Mg(pyz)2(NbOF5) under +0.9% strain; our DFT code (PBE-D4); pore limiting diameter (PLD) 3.54 Å; Eb(CO2) 45.7 kJ mol⁻¹; Eb(C2H2) 48.7 kJ mol⁻¹; binding energy of xenon 33.7 kJ mol⁻¹
pyrazine-bridged coordination polymer [Cd(TaOF5)(C4H4N2)2]; VASP (PBE-D3); pore limiting diameter (PLD) 4.28 Å; Eb(CO2) 40.9 kJ mol⁻¹; Eb(C2H2) 42.4 kJ mol⁻¹